With DFT-PBEsol, we obtain for monoclinic ScBi<sub>2</sub>Se<sub>3</sub>SCl [Cm, monoclinic] an avg. distance from S to its 3 NNs of 2.631 angstrom and an avg. distance from Se to its 3 NNs of 2.745 angstrom.
Calculations on the (10-10) surface of Ba2SrAu6 [P6/mmm] (7.1 Å film) with r²SCAN+SOC yield an electron work function of 3.12 eV.
With r²SCAN+D3(BJ)-ATM, we obtain for C substituting for P in BeGePAs [I212121] (1 in 16) (remark: doubtful) a substitution energy E<sub>sub</sub> of 2.53 eV.
Calculations on a neutral vacant Mo site (next to 2 S) in orthorhombic WMo<sub>3</sub>S<sub>4</sub>Te<sub>4</sub> [Pmm2, orthorhombic] (24-atom cell) with r²SCAN+rVV10 yield a mean outward NN displacement Δr around the defect of 0.072 angstrom and a largest displacement of a host atom of 0.156 angstrom.
With DFT-PBEsol, we obtain for a neutral vacant Co site (site 1 of 2) in cubic MgCo [Fd-3m, cubic] (24-atom cell) a density of states within about 0.4 eV of the Fermi energy of 1.007 states/eV per atom, a spin polarization around the Fermi energy of -45.85 %, a total spin magnetic moment of the cell of 12.36 Bohr magnetons and a maximum local spin moment of 1.448 Bohr magnetons.
With vdW-DF3-opt1, we obtain for tetragonal MgHf<sub>12</sub>In<sub>3</sub> [P4/mmm, tetragonal] (remark: doubtful: it includes the strain energy of another functional's geometry) an E<sub>form</sub> of -0.11 eV/atom.
Calculations on the tetragonal HfZr<sub>4</sub>Zn<sub>5</sub>(110) surface [P4/mmm, tetragonal] (9.3 Å film) with r²SCAN+SOC yield a density of states within about 0.2 eV of the Fermi energy of 0.745 states/eV per atom.
With hybrid DFT (HSE06), we obtain for trigonal MgHg<sub>2</sub>Zn<sub>5</sub>S<sub>8</sub> [P3m1, trigonal] a computed largest spacing between adjacent energy levels near the Fermi level of 1.712 eV and a computed energy separation between the highest filled and lowest empty states of 1.712 eV.